Computed values

rhombohedral ZnCd2BeS4(11-20) (space group R3m), 3.8 Å thick film by PET-OMat-S (machine-learned potential) => surface energy 0.19 J/m²
tetragonal PtTa(110) (space group P4/mmm), 13.8 Å thick film by DFT (r2SCAN) => surface energy 2.77 J/m²